- MgIn2SeS3 in P1, +3.6% strain along [100], no Poisson relaxation: r2SCAN mean nearest-neighbor separation 2.497 Å, minimum distance from S to its nearest neighbors 2.476 Å, maximum distance from S to its first-shell neighbors 2.499 Å
- In2Te2BrI in Cm: HSE06+D3 lowest Γ-point phonon frequency excluding acoustic modes (imaginary reported as negative) 21.66 cm⁻¹